Computed values

We ran r2SCAN+rVV10 on a Si dangling bond (backed by three Si, a centre of the Pb family) near the interface of interface between SiO2 and Si(001) in model 2 (1.2 Å into the Si from interface 2, total charge 0, reaction: Si• + H2 → Si-H + H) (remark: one path at one site in one model; the released atom ends up bonded, not free; the same calculation in HSE06 missed its lab check) and found that its initial-state energy, EIS, with the lone neutral dangling bond and H2 in the gas phase as the energy zero is 0.20 eV, its energy of the transition state with respect to the neutral dangling bond plus free H2 is 0.65 eV, its EFS relative to neutral DB + H2(g) is 0.12 eV and its reaction energy ΔEr with non-interacting reactants and non-interacting products is 1.23 eV. We ran HSE06 on an As dangling bond (backed by two Ga and one As) near the interface of Al2O3 on As-terminated GaAs(001) (1.2 Å into the GaAs from interface 1, the upper As-terminated (001) face of GaAs against Al2O3, total charge 0, reaction: As• + H2 → As-H + H) (remark: one path at one site in one model; the dangling bond's spin starts on another atom; the released atom ends up bonded, not free; not checked against measurements) and found that its initial-state energy, EIS, with the lone neutral dangling bond and H2 in the gas phase as the energy zero is -0.13 eV, its EFS relative to neutral DB + H2(g) is 0.02 eV and its reaction energy ΔEr with non-interacting reactants and non-interacting products is 1.67 eV. We ran r2SCAN+rVV10 on a Si dangling bond (three Si back-bonds) near the interface of SiO2 on Si0.75Ge0.25(001) coherently strained to Si (0.8 Å into the Si0.75Ge0.25 from interface 2, total charge 0, reaction: Si• + H2 → Si-H + H) (remark: one path at one site in one model; the released atom ends up bonded, not free; an end point may not be fully relaxed; the same calculation in HSE06 missed its lab check) and found that its initial-state energy, EIS, with the lone neutral dangling bond and H2 in the gas phase as the energy zero is 0.16 eV, its energy of the transition state with respect to the neutral dangling bond plus free H2 is 1.23 eV and its reaction energy ΔEr with non-interacting reactants and non-interacting products is 1.26 eV. When a Si dangling bond (backed by three Si, a centre of the Pb family) near the interface of HfO2/SiO2 stack on Si(110) (0.9 Å into the Si from interface 1, the upper (110) face of Si against SiO2, total charge 0, reaction: Si• + H2 → Si-H + H) is calculated with r²SCAN (remark: one path at one site in one model; the released atom ends up bonded, not free; the same calculation in HSE06 missed its lab check), the initial-state energy, EIS, with the lone neutral dangling bond and H2 in the gas phase as the energy zero is 0.39 eV, the energy of the transition state with respect to the neutral dangling bond plus free H2 is 1.73 eV, the EFS relative to neutral DB + H2(g) is 0.79 eV and the reaction energy ΔEr with non-interacting reactants and non-interacting products is 1.66 eV. When a near-interface C dangling bond backed by three Si, SiO2 on the polar faces of 4H-SiC, model 4 (0.8 Å into the 4H-SiC from interface 2, the C face, (000-1), of 4H-SiC against SiO2, total charge 0, reaction: C• + H2 → C-H + H) is calculated with RPBE (remark: one path at one site in one model; the same calculation in HSE06 missed its lab check), the initial-state energy, EIS, with the lone neutral dangling bond and H2 in the gas phase as the energy zero is 1.03 eV, the energy of the transition state with respect to the neutral dangling bond plus free H2 is 1.12 eV and the reaction energy ΔEr with non-interacting reactants and non-interacting products is 0.45 eV. When a Ge dangling bond (backed by three O) near the interface of GeO2 on Ge(111) (5.9 Å into the amorphous GeO2 from interface 2, total charge 0, reaction: Ge• + H2 → Ge-H + H) is calculated with HISS (remark: one path at one site in one model; not checked against measurements), the initial-state energy, EIS, with the lone neutral dangling bond and H2 in the gas phase as the energy zero is -0.01 eV, the energy of the transition state with respect to the neutral dangling bond plus free H2 is 1.00 eV, the EFS relative to neutral DB + H2(g) is 0.83 eV and the reaction energy ΔEr with non-interacting reactants and non-interacting products is 0.77 eV. We ran HSE06 on an N dangling bond (backed by three Ga) near the interface of Si3N4 on the polar faces of GaN (0.9 Å into the GaN from interface 2, the N face, (000-1), of GaN against Si3N4, total charge 0, reaction: N• + H2 → N-H + H) (remark: one path at one site in one model; the released atom ends up bonded, not free; the start is hardly a minimum; not checked against measurements) and found that its initial-state energy, EIS, with the lone neutral dangling bond and H2 in the gas phase as the energy zero is 0.81 eV. When unsaturated Si bond on an Si atom bonded to one Ge, one O and one Si near the interface of HfO2/SiO2 on Si0.75Ge0.25(001) with the in-plane lattice constant of Si (0.6 Å into the Si0.75Ge0.25 from interface 1, the upper (001) face of Si0.75Ge0.25 against SiO2, total charge 0, reaction: Si• + H2 → Si-H + H) is calculated with HSE06 (remark: one path at one site in one model; the released atom ends up bonded, not free; this method missed its lab check), the initial-state energy, EIS, with the lone neutral dangling bond and H2 in the gas phase as the energy zero is 0.15 eV, the energy of the transition state with respect to the neutral dangling bond plus free H2 is 1.01 eV, the EFS relative to neutral DB + H2(g) is 0.16 eV and the reaction energy ΔEr with non-interacting reactants and non-interacting products is 1.02 eV.